When C1 Hf4 N3 in Pm-3m (spin-orbit: if heavy) is calculated with Ziman's formula (on r2SCAN's electron-phonon coupling, with PBEsol's spin-orbit correction), the d ln ρ$_{e}$-ph/dT at T = 300 K (r2SCAN, SOC-corrected where applicable) is 0.423 % per K.